Computed values

(101) surface of α-cristobalite SiO2 with 4.9 Q³ silanols/nm², band of the rock of CH3 bonded to N (mixed with the antisymmetric N-C stretch of CH3 bonded to N; the 4th highest in wavenumber of 4 such; 4 modes per cell) at the reacting site after the step O-H* + SiMe2(NMe2)2 → O-SiMe(NMe2)2* + CH4, 1.6 nm² cell by DFT (PBEsol) (remark: not checked against measurements; the product may have lower forms; rough, from few k-points) -> absolute IR intensity A per cell (E ∥ surface, both directions summed) 12 km/mol